{"compound": "monoclinic hafnium oxide", "space_group": "#14", "system": "Y_Hf-Cu_i, charge -1, spin 1/2, about C1 symmetry, nucleus: Hf with 7 O at 2.04 to 2.26 Å, 4.28 Å from the atom with the most spin", "method": "PBEsol on HSE06 geometries", "remark": "hardly checked against measurements for such a metal; this charge is never the stable one; the orbital term is left out, and may be large; the isotropic part lacks core polarization", "¹⁷⁷Hf isotropic hyperfine parameter a_iso [MHz]": 45.9, "axial part (A∥ − A_iso)/2 of the ¹⁷⁷Hf hyperfine tensor [MHz]": 1.43}
{"compound": "CH2C(CH2)NCHCHN/NiAl(100) (Al-terminated)", "method": "rev-vdW-DF2", "net QTAIM charge on the adsorbate [e]": -3.22, "ΔΦ_ads at an area of 1.0 nm² per adsorbate [eV]": -0.31, "highest harmonic vibrational frequency of the adsorbate [1/cm]": 3070}
{"compound": "gaseous ScH(NMe2)2", "system": "name: bis(dimethylamido)hydridoscandium", "method": "ωB97M-V//ωB97X-D3(BJ)", "energy of the optimised cation relative to the vertically ionised molecule [eV]": -0.53}
{"compound": "hydroxylated α-Al2O3(0001), with 15.3 bridging OH per nm²", "system": "band of the O-H stretch of hydrogen-bonded OH bonded to two Al and Hf (the higher in wavenumber of 2 such; one mode per cell) at the reacting site after the step O-H* + Hf(OMe)4 → O-Hf(OMe)3* + MeOH, 1.4 nm² cell", "method": "PBEsol", "remark": "not checked against measurements; the product may have lower forms; rough, from few k-points", "absolute IR intensity A per cell (E ∥ surface, both directions summed) [km/mol]": 87}
{"compound": "perovskite CaTiO3/CaZrO3 (001) superlattice", "system": "alternating 1 and 1 cation layers, zero stress, space group P21, pseudocubic axes with a ≤ b", "method": "LDA", "remark": "the same calculation in PBEsol on the r2SCAN+rVV10 structure missed its lab check", "electronic dielectric constant along a": 5.27, "high-frequency dielectric constant along b": 5.32, "high-frequency dielectric constant along c": 5.35}
{"compound": "amorphous In-Ga-Zn oxide (In:Ga:Zn = 2:1:2)", "system": "In atom (bonded to 6 O at 2.14 to 2.29 Å), defect-free, quenched sample 7", "method": "LAK on r²SCAN geometries", "remark": "such values missed their lab check, which had only other elements; a learned potential made the glass", "quadrupole coupling constant C_Q of ¹¹⁵In [MHz]": 93}
{"compound": "bimolecular oxidative-addition reaction between CoH(PF3)3(g) and SiH4(g) producing CoH2(SiH3)(PF3)3(g)", "method": "ωB97X-D3(BJ)", "q_Hirshfeld(Co) in the first reactant [e]": -0.18, "length of the reacting Si–H bond in the second reactant [Å]": 1.48, "second-reactant Mayer bond order for the Si–H bond that undergoes reaction": 0.96, "Hirshfeld charge on Si in the second reactant [e]": 0.29}
{"compound": "amorphous InGaZnO4 with 6.9 OH per nm²", "system": "band of the antisymmetric Si-Cl stretch of Cl bonded to Si (3 modes per cell) at the reacting site before the step O-Si(SiCl3)Cl2* + H2O → O-Si(SiCl3)Cl(OH)* + HCl (earlier: Si2Cl6 binds at O-H and loses Cl as HCl; SiCl3 = trichlorosilyl), 1.2 nm² cell", "method": "PBEsol", "remark": "such values missed their lab check in r2SCAN+rVV10; one small patch, and a learned potential made the glass", "mean harmonic wavenumber weighted by IR intensity [1/cm]": 560}
{"compound": "cobalt aluminide (CoAl)", "space_group": "#221", "system": "helium trapped by the cobalt vacancy, He coordinated by 8 Al and 6 Co", "method": "r2SCAN", "remark": "run without spin, though r2SCAN would give the crystal moments", "He Bader charge [e]": -0.16, "V_Bader(He) [Å³]": 4.8}
{"compound": "hydroxylated β-Ga2O3(010) with 5.8 terminal and 5.8 bridging OH/nm²", "system": "reaction O-SnMe(NMe2)2* + H2O → O-SnMe(NMe2)(OH)* + HNMe2 (co-reactant's ligand exchange; following O-H* + SnMe(NMe2)3 → O-SnMe(NMe2)2* + HNMe2; the grafted Sn is bonded to one O and one OH of the surface), slab model with a 1.37 nm² lateral cell", "method": "HSE06-D3(BJ)//r²SCAN+rVV10", "remark": "r2SCAN+rVV10 missed its lab check on barriers; a higher saddle may lie on the way; the barrier may be largely the molecule's release from another site", "Ea from the adsorbed state [eV]": 0.82, "ΔETS with reactants at infinite separation as reference [eV]": 0.08, "backward barrier from the adsorbed products [eV]": 0.61}
{"compound": "α-cristobalite SiO2(101) slab with 4.9 single Si–OH groups per square nanometer of surface", "system": "reaction O-H* + BCl3 + pyridine → O-BCl2* + pyridine·HCl (first ligand exchange), simulation box cross-sectional area: 1.63 nm2", "method": "HSE06-D3(BJ)//r²SCAN+rVV10", "calculated thin-slab band gap including surface states before the reaction [eV]": 7.75, "energy of the slab's highest occupied state with respect to vacuum prior to reaction [eV]": -9.20, "slab LUMO energy relative to vacuum before the reaction step [eV]": -1.44, "calculated thin-slab band gap including surface states after the reaction and removal of any gaseous product [eV]": 7.44, "E_HOMO (slab, vs. vacuum, after reaction, any gas product removed) [eV]": -9.00, "lowest unoccupied energy level of the product slab with respect to vacuum, without any gaseous by-product [eV]": -1.56}
{"compound": "one adsorbed Ag atom on an Ru(10-10) substrate", "method": "transition-state theory on PBEsol", "remark": "the same calculation in r2SCAN+rVV10 missed its lab check on barriers; only a scale, as the barrier is under 3 kT", "per-path rate constant for hopping in the lowest-barrier direction at 400 °C [s⁻¹]": 2.1e+11}
{"compound": "a-InZnO (In:Zn = 5:1)", "system": "O atom (bonded to 4 In; to 3 In without the defect; 2.78 Å from the defect) at an O vacancy (charge +2; the missing O was bonded to 4 In; nearest metals In at 2.4 Å, In at 2.4 Å, In at 2.6 Å, In at 2.7 Å and In at 3.6 Å)", "method": "r2SCAN", "remark": "such values missed their lab check; a learned potential made the glass; the sign means little, as η is near 1", "¹⁷O quadrupole coupling C_Q (eQV_zz/h) [MHz]": -4.13, "quadrupolar asymmetry parameter ηQ": 0.90}
{"compound": "β-Si3N4", "space_group": "P63/m", "system": "Hf on Si's site, charge -2", "method": "PBEsol (partly with r²SCAN force constants) + T-matrix", "remark": "not checked against measurements; the defect's scattering is probably a little low; a charged defect's resonance can depend on the cell's size; this method makes the pure crystal's conductivity far too high", "lowest phonon scattering resonance frequency (sharp or broad) from phase-shift analysis [THz]": 2.9}
{"compound": "amorphous InGaZn4O7 with an amorphous Al2O3 overlayer", "system": "O atom (bonded to 1 Ga at 1.89 Å and 3 Zn at 1.91 to 2.08 Å; 2.9 Å from the defect's centre; 3.8 Å into the amorphous InGaZn4O7 from the interface) at an O vacancy (charge 0; 1.0 Å into the amorphous InGaZn4O7 from the interface) in a stack", "method": "HSE06 ΔSCF", "remark": "atoms' shifts narrowly missed their lab check; one small model of the interface; includes a wider rearrangement of the stack; atoms move off their sites", "EB − ⟨EB⟩ for O 1s (average taken inside the amorphous InGaZn4O7 without the defect) [eV]": 0.41}
{"compound": "interstitially incorporated H close to where an amorphous HfO2 film meets a single layer of WS2", "system": "0.4 Å inside 1L WS2 from interface #2, 1 O neighbours at charge +1, 1 Hf neighbours at charge -1", "method": "TASK", "remark": "one site in one model; the same calculation in HSE06 missed its lab check", "effective correlation energy U for defect charge q = 0 [eV]": -2.89}